Calculated properties

Y5Sb3 (space group Pnma, No. 62) by r2SCAN+rVV10 -> average volume per atom 28.0 Å^3/atom